compound, symmetry, system, method, remark, ¹³⁹La isotropic hyperfine coupling constant [MHz], axial component T of the ¹³⁹La A-tensor (A∥ = a_iso + 2T) [MHz]
hexagonal La2O3, P-3m1, "Zn on La's site, charge 0, spin 1/2, about Cs symmetry, nucleus: La with 7 O at 2.31 to 2.70 Å, 2.7 Å from the atom with the most spin", r2SCAN on HSE06 geometries, "a lower, rearranged state exists; the isotropic part lacks core polarization", -3.25, 26.1